| Crystal | Symmetry | Theory | Result |
|---|---|---|---|
| B2MgO6Sn | R-3, No. 148 | r²SCAN | magnitude of e²qQ/h at the O site 5.06 MHz; highest pure quadrupole resonance frequency of oxygen 1.39 MHz |
| ZnSbAsO6 | P-31c | r²SCAN | magnitude of e²qQ/h at the Sb site 93.4 MHz; highest pure quadrupole resonance frequency of antimony 28.0 MHz; principal component of the electric field gradient at the arsenic site 2.02 ×10²¹ V/m²; asymmetry parameter of the electric field gradient at As 0.00; magnitude of e²qQ/h at the As site 15.2 MHz; highest pure quadrupole resonance frequency of arsenic 7.59 MHz |
| KLiMoO4 | Cc, No. 9 | r²SCAN | magnitude of e²qQ/h at the Li site 0.058 MHz; highest pure quadrupole resonance frequency of lithium 0.029 MHz; principal component of the electric field gradient at the molybdenum site 1.14 ×10²¹ V/m²; asymmetry parameter of the electric field gradient at Mo 0.63; magnitude of e²qQ/h at the Mo site 0.606 MHz; highest pure quadrupole resonance frequency of molybdenum 0.170 MHz |
| AsK2PZn2 | P-6m2, No. 187 | r2SCAN+rVV10 | magnitude of e²qQ/h at the As site 23.7 MHz; highest pure quadrupole resonance frequency of arsenic 11.9 MHz; principal component of the electric field gradient at the phosphorus site -2.74 ×10²¹ V/m²; asymmetry parameter of the electric field gradient at P 0.00 |
| CsNp3O12Rb2 | R-3m, No. 166 | r²SCAN | magnitude of e²qQ/h at the Rb site 6.65 MHz; highest pure quadrupole resonance frequency of rubidium 3.32 MHz; principal component of the electric field gradient at the neptunium site 115 ×10²¹ V/m²; asymmetry parameter of the electric field gradient at Np 0.17 |
| Al2F9Mo | P-3m1, No. 164 | r2SCAN+U | magnitude of e²qQ/h at the Mo site 1.18 MHz; highest pure quadrupole resonance frequency of molybdenum 0.353 MHz |
| AuNiTa | C2/m, No. 12 | r²SCAN | magnitude of e²qQ/h at the Ni site 9.37 MHz; highest pure quadrupole resonance frequency of nickel 4.70 MHz |
| Bi2CaTe4 | R-3m, No. 166 | r2SCAN+rVV10 | magnitude of e²qQ/h at the Bi site 39.0 MHz; highest pure quadrupole resonance frequency of bismuth 6.51 MHz |
| B2Nb5Sb | I4/mcm, No. 140 | r²SCAN | magnitude of e²qQ/h at the Sb site 111 MHz; highest pure quadrupole resonance frequency of antimony 33.2 MHz |
| KCeO2 | R-3m | r2SCAN+U | magnitude of e²qQ/h at the O site 0.587 MHz; highest pure quadrupole resonance frequency of oxygen 0.176 MHz |
| BaCoPuS3 | Cmcm, No. 63 | r²SCAN | magnitude of e²qQ/h at the Co site 28.8 MHz; highest pure quadrupole resonance frequency of cobalt 6.05 MHz |
| BaInN | C2/m, No. 12 | r2SCAN+rVV10 | magnitude of e²qQ/h at the In site 156 MHz; highest pure quadrupole resonance frequency of indium 25.9 MHz; principal component of the electric field gradient at the nitrogen site -2.09 ×10²¹ V/m²; asymmetry parameter of the electric field gradient at N 0.89; magnitude of e²qQ/h at the N site 1.04 MHz; highest pure quadrupole resonance frequency of nitrogen 1.01 MHz |
| CaLa14Sc | P4/mmm | r²SCAN | magnitude of e²qQ/h at the Sc site 3.62 MHz; highest pure quadrupole resonance frequency of scandium 0.776 MHz |
| CuLa2Pd | P2_1/m, No. 11 | r²SCAN | magnitude of e²qQ/h at the Cu site 19.3 MHz; highest pure quadrupole resonance frequency of copper 10.1 MHz |
| BiMgRbTe3 | P2_1/m, No. 11 | r2SCAN+rVV10 | magnitude of e²qQ/h at the Bi site 98.4 MHz; highest pure quadrupole resonance frequency of bismuth 16.4 MHz; principal component of the electric field gradient at the magnesium site -0.48 ×10²¹ V/m²; asymmetry parameter of the electric field gradient at Mg 0.92; magnitude of e²qQ/h at the Mg site 2.30 MHz; highest pure quadrupole resonance frequency of magnesium 0.617 MHz |
| O8RbSbV2 | C2/m, No. 12 | r²SCAN | magnitude of e²qQ/h at the V site 3.14 MHz; highest pure quadrupole resonance frequency of vanadium 0.646 MHz; principal component of the electric field gradient at the antimony site -1.99 ×10²¹ V/m²; asymmetry parameter of the electric field gradient at Sb 0.73; magnitude of e²qQ/h at the Sb site 26.2 MHz; highest pure quadrupole resonance frequency of antimony 7.24 MHz |
| K3Na(SO4)2 | P-3m1 | r²SCAN | magnitude of e²qQ/h at the S site 2.55 MHz; highest pure quadrupole resonance frequency of sulfur 1.27 MHz |
| Ag3AlGaZn | P2_1/m, No. 11 | r²SCAN | magnitude of e²qQ/h at the Ga site 19.5 MHz; highest pure quadrupole resonance frequency of gallium 10.4 MHz; principal component of the electric field gradient at the aluminum site -0.49 ×10²¹ V/m²; asymmetry parameter of the electric field gradient at Al 0.13; magnitude of e²qQ/h at the Al site 1.75 MHz; highest pure quadrupole resonance frequency of aluminum 0.523 MHz |
| Bi2FInS4 | C2/m, No. 12 | r²SCAN | magnitude of e²qQ/h at the In site 202 MHz; highest pure quadrupole resonance frequency of indium 33.7 MHz; principal component of the electric field gradient at the fluorine site -5.46 ×10²¹ V/m²; asymmetry parameter of the electric field gradient at F 0.32 |
| kesterite-type Cu2GeSe4Zn | - | r²SCAN | magnitude of e²qQ/h at the Ge site 0.359 MHz; highest pure quadrupole resonance frequency of germanium 0.060 MHz; principal component of the electric field gradient at the selenium site 28.3 ×10²¹ V/m²; asymmetry parameter of the electric field gradient at Se 0.25 |
| La2MgHf | P4/mmm | r²SCAN | magnitude of e²qQ/h at the Mg site 0.920 MHz; highest pure quadrupole resonance frequency of magnesium 0.276 MHz; principal component of the electric field gradient at the hafnium site 13.0 ×10²¹ V/m²; asymmetry parameter of the electric field gradient at Hf 0.00; magnitude of e²qQ/h at the Hf site 1063 MHz; highest pure quadrupole resonance frequency of hafnium 228 MHz |
| O6SnTeYb | P312, No. 149 | r²SCAN | magnitude of e²qQ/h at the O site 6.08 MHz; highest pure quadrupole resonance frequency of oxygen 1.63 MHz |
| MnNi2Pt8 | C2/m | r²SCAN | magnitude of e²qQ/h at the Ni site 17.1 MHz; highest pure quadrupole resonance frequency of nickel 8.61 MHz |
| ZrZnAl | P-6m2 | r²SCAN | magnitude of e²qQ/h at the Zn site 10.3 MHz; highest pure quadrupole resonance frequency of zinc 3.10 MHz; principal component of the electric field gradient at the aluminum site 1.93 ×10²¹ V/m²; asymmetry parameter of the electric field gradient at Al 0.00; magnitude of e²qQ/h at the Al site 6.85 MHz; highest pure quadrupole resonance frequency of aluminum 2.06 MHz |